r2SCAN gives an In atom (with a share of the trapped electrons; neighbours O at 2.14, 2.19, 2.23, 2.27 and 2.44 Å; nearest metal Ga at 3.14 Å; 2.06 Å from the defect) at an O vacancy (charge 0; the missing O was bonded to 2 In and 2 Ga; nearest metals Ga at 1.6 Å, In at 2.1 Å, Ga at 2.2 Å, In at 2.4 Å and Ga at 3.4 Å) in amorphous indium-gallium oxide (2:1 In:Ga) (remark: not checked against measurements; a learned potential made the glass; the structure isn't a minimum in HSE06; with the core hole its sign may differ) an initial-state In 1s core-level shift (CLS) from the mean In binding energy in the defect-free film of 0.60 eV and an initial-state In 1s core-level binding energy shift relative to the same atom in the defect-free structure of 0.16 eV. r2SCAN gives an In atom (bonded to 5 O; to 6 O without the defect; 2.69 Å from the defect) at an O vacancy (charge 0; the missing O was bonded to 4 In; nearest metals In at 1.8 Å, In at 2.0 Å, In at 2.4 Å, In at 2.7 Å and In at 3.9 Å) in amorphous oxide with a metal composition of In:Ga:Zn = 10:1:1 (remark: not checked against measurements; a learned potential made the glass; with the core hole its sign may differ) an initial-state In 1s core-level shift (CLS) from the mean In binding energy in the defect-free film of 0.70 eV and an initial-state In 1s core-level binding energy shift relative to the same atom in the defect-free structure of 0.18 eV. r2SCAN predicts that an In atom (bonded to 7 O; to 6 O without the defect; 3.57 Å from the defect) at an O vacancy with one H 2.3 Å away (charge -1; as H on metal; the missing O was bonded to 3 In; the metals nearest to the vacant site are In at 1.3 Å, In at 2.0 Å, In at 2.5 Å, In at 3.7 Å and In at 3.8 Å) in amorphous indium-gallium oxide (3:1 In:Ga) (remark: not checked against measurements; a learned potential made the glass; the structure isn't a minimum in HSE06; it may ionize in a larger cell; metals trap two of the electrons, and in HSE06 such forms are almost never as stable as charge +1; without the cell's charged background, about 0.2 eV higher per unit of positive charge; with the core hole its sign may differ) has an initial-state In 1s core-level shift (CLS) from the mean In binding energy in the defect-free film of 0.40 eV and an initial-state In 1s core-level binding energy shift relative to the same atom in the defect-free structure of 0.12 eV. r2SCAN gives an In atom (bonded to 5 O; to 6 O without the defect; 3.99 Å from the defect) at interstitial H (charge -1; as H on metal; nearest metals In at 1.8 Å, Zn at 2.1 Å, Ga at 2.7 Å, Zn at 3.1 Å and Ga at 3.5 Å) in amorphous oxide with a metal composition of In:Ga:Zn = 3:2:1 (remark: not checked against measurements; a learned potential made the glass; usually not the lowest form at this charge; without the cell's charged background, about 0.2 eV higher per unit of positive charge; with the core hole its sign may differ) an initial-state In 1s core-level shift (CLS) from the mean In binding energy in the defect-free film of -0.13 eV and an initial-state In 1s core-level binding energy shift relative to the same atom in the defect-free structure of -0.15 eV.